Task: estimate the DFT-r2SCAN result for potassium metaniobate (KNbO3) (Ima2).
Answer: mass density 4.00 g/cm³, decomposition energy ΔE_d (compound minus competing phases) 59 meV per atom and cohesive energy (E_coh) 5.88 eV per atom
In experiments on KNbO3 (rhombic, Amm2), the density is 4.64 g/cm³.